DFT results

transition-state theory on rev-vdW-DF2//r2SCAN+rVV10 run on SiO2(101) surface (α-cristobalite) bearing 4.9 OH/nm² as single silanols, reaction O-WF5* + AlMe3 → O-WMeF4* + AlMe2F (ligand swap with a co-reactant; following O-H* + WF6 → O-WF5* + HF; the grafted W is bonded to one O of the surface), A = 1.63 nm² per surface cell (remark: not checked against measurements; a higher saddle may lie on the way; a lower path may exist) finished: log₁₀ of the first-order rate constant for reaction from the adsorbed state, in s⁻¹, at 300 °C = 4.6, log₁₀ of the first-order rate constant for reaction from the adsorbed state, in s⁻¹, at 400 °C = 5.6